At the PBEsol on HSE06 bands with spin–orbit coupling level, BAlN2 (space group P-4m2, #115) shows an electron mobility along the c axis at 300 K of 433.1 cm2/V·s, a μp at 300 K (isotropic average) of 90.22 cm2/V·s, a hole mobility within the (001) plane at 300 K of 102.8 cm2/V·s and a μh (∥ c, 300 K) of 65.08 cm2/V·s.